First-principles data

At the PBEsol on HSE06 geometries level, the Y interstitial (Y<sub>i</sub>) in diamond cubic silicon in #227 (charge 0, spin 3/2, about Td symmetry, nucleus: Si with 4 Si at 2.33 to 2.50 Å and 1 Y at 2.84 Å, 2.84 Å from the atom with the most spin, mean of 6 alike) (remark: the ground state is unsure; probably depends on the cell's size) shows a net spin on the atom (in its Voronoi cell) of 0.110 electrons.